Crystal	Symmetry	Method	Result
Zr2MnIr3	R-3m	DFT (r2SCAN)	mean atoms-in-molecules (AIM) basin volume for Zr 13.6 Å^3; mean atoms-in-molecules (AIM) basin volume for Mn 10.9 Å^3; mean atoms-in-molecules (AIM) basin volume for Ir 20.3 Å^3
YSc3In4	Pmma	DFT (r2SCAN)	mean atoms-in-molecules (AIM) basin volume for Y 17.9 Å^3; mean atoms-in-molecules (AIM) basin volume for Sc 14.1 Å^3; mean atoms-in-molecules (AIM) basin volume for In 31.6 Å^3
La3Zn3Ga2	Cmcm	DFT (r2SCAN)	mean atoms-in-molecules (AIM) basin volume for La 25.2 Å^3; mean atoms-in-molecules (AIM) basin volume for Zn 22.2 Å^3; mean atoms-in-molecules (AIM) basin volume for Ga 23.7 Å^3
Mg5Zn2	C2/c	DFT (r2SCAN)	mean atoms-in-molecules (AIM) basin volume for Mg 9.5 Å^3; mean atoms-in-molecules (AIM) basin volume for Zn 47.2 Å^3
KTlIrF6	P-31c	DFT (r2SCAN)	mean atoms-in-molecules (AIM) basin volume for K 21.6 Å^3; mean atoms-in-molecules (AIM) basin volume for Tl 32.6 Å^3; mean atoms-in-molecules (AIM) basin volume for Ir 12.5 Å^3; mean atoms-in-molecules (AIM) basin volume for F 16.4 Å^3
InAm2NbO7	Imma	DFT (r2SCAN)	mean atoms-in-molecules (AIM) basin volume for In 11.9 Å^3; mean atoms-in-molecules (AIM) basin volume for Am 17.5 Å^3; mean atoms-in-molecules (AIM) basin volume for Nb 8.9 Å^3; mean atoms-in-molecules (AIM) basin volume for O 13.2 Å^3
A-type Eu2O3	P-3m1	DFT (r2SCAN)	mean atoms-in-molecules (AIM) basin volume for Eu 15.2 Å^3; mean atoms-in-molecules (AIM) basin volume for O 13.8 Å^3
Ba2TiO3(TeO3)	R3	DFT (r2SCAN)	mean atoms-in-molecules (AIM) basin volume for Ba 23.1 Å^3; mean atoms-in-molecules (AIM) basin volume for Ti 7.4 Å^3; mean atoms-in-molecules (AIM) basin volume for Te 13.9 Å^3; mean atoms-in-molecules (AIM) basin volume for O 14.1 Å^3
C8H12Cl2O4	P21/c	r²SCAN+rVV10	mean atoms-in-molecules (AIM) basin volume for C 7.3 Å^3; mean atoms-in-molecules (AIM) basin volume for H 6.1 Å^3; mean atoms-in-molecules (AIM) basin volume for O 15.1 Å^3; mean atoms-in-molecules (AIM) basin volume for Cl 30.1 Å^3
MnP2O7	P21/c	r²SCAN+U	mean atoms-in-molecules (AIM) basin volume for Mn 6.5 Å^3; mean atoms-in-molecules (AIM) basin volume for P 2.8 Å^3; mean atoms-in-molecules (AIM) basin volume for O 14.9 Å^3
Tl2Bi8S13	C2/m	r²SCAN+rVV10	mean atoms-in-molecules (AIM) basin volume for Tl 31.6 Å^3; mean atoms-in-molecules (AIM) basin volume for Bi 22.3 Å^3; mean atoms-in-molecules (AIM) basin volume for S 28.5 Å^3
CaCu4Zn4	I4/m	DFT (r2SCAN)	mean atoms-in-molecules (AIM) basin volume for Ca 16.1 Å^3; mean atoms-in-molecules (AIM) basin volume for Cu 14.6 Å^3; mean atoms-in-molecules (AIM) basin volume for Zn 18.0 Å^3
Ag3CuF6	P-1	r²SCAN+U	mean atoms-in-molecules (AIM) basin volume for Ag 17.0 Å^3; mean atoms-in-molecules (AIM) basin volume for Cu 8.4 Å^3; mean atoms-in-molecules (AIM) basin volume for F 12.2 Å^3
SrPdAsO6	P312	DFT (r2SCAN)	mean atoms-in-molecules (AIM) basin volume for Sr 17.6 Å^3; mean atoms-in-molecules (AIM) basin volume for Pd 10.7 Å^3; mean atoms-in-molecules (AIM) basin volume for As 5.8 Å^3; mean atoms-in-molecules (AIM) basin volume for O 14.1 Å^3
SrPTe3	P2_1/c	r²SCAN+rVV10	mean atoms-in-molecules (AIM) basin volume for Sr 20.9 Å^3; mean atoms-in-molecules (AIM) basin volume for P 18.9 Å^3; mean atoms-in-molecules (AIM) basin volume for Te 41.4 Å^3
Ca3Pt4Ga7	C2/m	DFT (r2SCAN)	mean atoms-in-molecules (AIM) basin volume for Ca 13.0 Å^3; mean atoms-in-molecules (AIM) basin volume for Pt 26.2 Å^3; mean atoms-in-molecules (AIM) basin volume for Ga 16.5 Å^3
Ta4AuAlC2	P-6m2	DFT (r2SCAN)	mean atoms-in-molecules (AIM) basin volume for Ta 13.9 Å^3; mean atoms-in-molecules (AIM) basin volume for Au 21.8 Å^3; mean atoms-in-molecules (AIM) basin volume for Al 17.2 Å^3; mean atoms-in-molecules (AIM) basin volume for C 10.9 Å^3
Cs2TlIn3F12	R-3m	DFT (r2SCAN)	mean atoms-in-molecules (AIM) basin volume for Cs 40.1 Å^3; mean atoms-in-molecules (AIM) basin volume for Tl 28.6 Å^3; mean atoms-in-molecules (AIM) basin volume for In 11.2 Å^3; mean atoms-in-molecules (AIM) basin volume for F 17.1 Å^3
Zr2Br3Cl	Pmn2_1	r²SCAN+rVV10	mean atoms-in-molecules (AIM) basin volume for Zr 15.8 Å^3; mean atoms-in-molecules (AIM) basin volume for Br 30.7 Å^3; mean atoms-in-molecules (AIM) basin volume for Cl 27.1 Å^3
ScCo2Ni4	I4/mmm	DFT (r2SCAN)	mean atoms-in-molecules (AIM) basin volume for Sc 10.0 Å^3; mean atoms-in-molecules (AIM) basin volume for Co 11.4 Å^3; mean atoms-in-molecules (AIM) basin volume for Ni 12.9 Å^3
NbNiAl	Amm2	DFT (r2SCAN)	mean atoms-in-molecules (AIM) basin volume for Nb 16.0 Å^3; mean atoms-in-molecules (AIM) basin volume for Ni 16.7 Å^3; mean atoms-in-molecules (AIM) basin volume for Al 9.6 Å^3
ScThI6	P-31m	r²SCAN+rVV10	mean atoms-in-molecules (AIM) basin volume for Sc 12.5 Å^3; mean atoms-in-molecules (AIM) basin volume for Th 23.3 Å^3; mean atoms-in-molecules (AIM) basin volume for I 49.7 Å^3
C15H14N2O	P2_1	r²SCAN+rVV10	mean atoms-in-molecules (AIM) basin volume for C 10.3 Å^3; mean atoms-in-molecules (AIM) basin volume for H 6.3 Å^3; mean atoms-in-molecules (AIM) basin volume for O 17.3 Å^3; mean atoms-in-molecules (AIM) basin volume for N 14.1 Å^3
La3Co2Zn4	C2/m	DFT (r2SCAN)	mean atoms-in-molecules (AIM) basin volume for La 23.5 Å^3; mean atoms-in-molecules (AIM) basin volume for Co 21.1 Å^3; mean atoms-in-molecules (AIM) basin volume for Zn 21.1 Å^3